As₂O₅ (space group C2/c) | DFT (r2SCAN) | calculated E_g: 2.69 eV
Rh₂Te (space group Pnma) | DFT (PBE) | ΔH_f: -0.13 eV atom⁻¹